First-principles data

crystal  symmetry  system  method  remark  E_vac − E_CBM [eV]  measured
In5NP3As  Cm, No. 8  (010) slab, 8.1 Å film  r2SCAN meta-GGA  -  4.17  -
barite-type barium chromate  -  (100) slab, 9.0 Å film  r2SCAN meta-GGA  -  2.98  -
GaAlNP  Pmc21  (110) surface, 9.1 Å film  r2SCAN meta-GGA  -  3.68  -
calcium hydride iodide  P4/nmm, No. 129  two-dimensional crystal, 1 layer  TASK  -  1.73  -
GaBiSe3  P2_1/m, No. 11  (110) slab, 13.9 Å film  DFT (PBEsol)  -  4.67  -
LaTlI  P-3m1  sheet, 2 layers  EV93  -  3.20  -
AcFBrI  R3m, No. 160  two-dimensional crystal, 2 layers  optB86b-vdW  doubtful  3.18  -
In2GaP2As  I-4m2  (100) surface, 8.2 Å film  r2SCAN meta-GGA  -  3.92  -
ordered CdS0.5Se0.5  I4_1/amd, No. 141  (110) slab, 3.9 Å film  r2SCAN+SOC  -  4.17  -
InCdAgS3  Cm, No. 8  (010) slab, 6.1 Å film  DFT (PBEsol)  -  4.40  -
ordered Mg0.5Hg0.5Se  Cm, No. 8  (010) slab, 4.3 Å film  r2SCAN meta-GGA  -  3.84  -
Cd2RbCsP2  P-3m1, No. 164  (11-20) slab, 8.8 Å film  HSE06 hybrid DFT  -  2.15  -
Ga2MgGeN4  I-42m, No. 121  (100) slab, 9.2 Å film  r2SCAN meta-GGA  -  5.76  -
Sn2CdBeAs4  I-4, No. 82  (100) slab, 5.8 Å film  HSE06 hybrid DFT  -  4.07  -
SnZrS4  Imma, No. 74  (110) slab, 10.3 Å film  r2SCAN meta-GGA  -  5.05  -
NaAg2AsO4  I-42m  (100) surface, 7.4 Å film  r2SCAN meta-GGA  -  5.13  -
rhombohedral indium oxide  -  (11-20) slab, 11.0 Å film  HISS  -  5.32  In2O3 (Ia-3): electron affinity = 4.5 eV
Tl2MgSiTe4  I-42m, No. 121  (100) slab, 8.3 Å film  HISS  -  4.57  -
strontium hexafluorogermanate  Fm-3m, No. 225  (110) slab, 14.9 Å film  HISS  -  2.33  -
Sn2CaK2S4  C2/m, No. 12  (100) slab, 19.5 Å film  r2SCAN+D3(BJ)  -  2.85  -
InSiTe3  P-31m, No. 162  two-dimensional crystal, 2 layers  vdW-DF2  -  5.32  -
AgSrTeF  P4/nmm, No. 129  (100) slab, 4.3 Å film  HSE06 hybrid DFT  -  2.79  -
Ga4AlP3Sb2  Cm  (010) surface, 4.0 Å film  HSE06 hybrid DFT  -  3.45  -
Ge2Sb2SeTe4  Cm, No. 8  (010) slab, 8.9 Å film  r2SCAN meta-GGA  -  4.59  -
Al6PAs5  Cm, No. 8  (010) slab, 12.0 Å film  DFT-LDA  -  4.62  -
SnS  P212121  (001) surface, 19.4 Å film  HSE06 hybrid DFT  -  3.52  SnS (Pnma): electron affinity = 3.65 eV (single crystal, 300 K, XPS and IPES)
BaSrCdAs2  Cmc21  (010) surface, 8.7 Å film  r2SCAN meta-GGA  -  1.72  -
LiSrP  P-6m2  (11-20) surface, 6.4 Å film  r2SCAN meta-GGA  -  2.78  -
Pb5S2SeTe2  C2/m, No. 12  (010) slab, 4.4 Å film  HISS  -  3.14  -
Al2GaAs3  P6_3mc, No. 186  (10-10) slab, 3.5 Å film  DFT (PBEsol)  -  3.48  -
Cd2RaP2  P-3m1, No. 164  (11-20) slab, 4.4 Å film  N12-SX  -  2.31  -
PtLaI  P-3m1, No. 164  two-dimensional crystal, 2 layers  r2SCAN+rVV10  -  3.94  -